Within PBE+D3(BJ), YVSe2Te2 [P-6m2] (remark: not the ground state) is found to have a ρ_calc of 6.045 g/cm^3, a mean NN distance of 2.778 Å, a cell length a of 3.860 Å, a lattice parameter c of 11.78 Å and an average distance from the Y site to its 6 nearest neighbors of 2.822 Å.
Within PBEsol, ScTiCu2 [Pm] (lattice parameters set to ScZrCu2 values) is found to have a N(E) within ~0.2 eV of EF of 0.924 states/eV per atom and a mean Fermi velocity ⟨vF⟩ of 1.822 10⁵ m/s.
Within PET-OMat-S (machine-learned potential), a sheet of TaSe2 (+1% biaxial strain in its plane) is found to have a frequency of the lowest Γ-point optical mode (negative values denote imaginary frequencies) of 132.5 cm-1.
NaCuH2S2 [Pccm] (-0.5% biaxial strain in the (010) plane) was studied in PET-OMat-S+D3(BJ) (machine-learned potential) (remark: doubtful: it relaxed to a cell whose proportions differ from the given one's by over 8%), where its atomic volume equals 15.1 A^3/atom.
Within r2SCAN+D3(BJ), SnSi3O8 [Immm] is found to have an atomic volume of 8.8 A^3/atom.
LuBiSc2O6 [R32] was studied in PW91, where its harmonic mean of the directional hole effective masses equals 3.065 m_e.
cubic SrHfO3 [Pm-3m] (at 9 GPa) was studied in rSCAN, where its CBM effective mass equals 0.46 m_e.
InAl4As4Sb [Imm2] (+1.2% [100] uniaxial strain) was studied in TPSS, where its calculated minimum direct energy gap equals 1.046 eV.